Calculated properties

Ti2AlC(0001)/ZnV2O6(10-1) stack by r2SCAN+rVV10 => shortest interfacial contact distance 2.02 Å, interface dipole potential -0.541 eV
TiAl(101)/rhombohedral Ga2O3(0001) stack by r2SCAN+rVV10 => shortest interfacial contact distance 2.11 Å, interface dipole potential 0.391 eV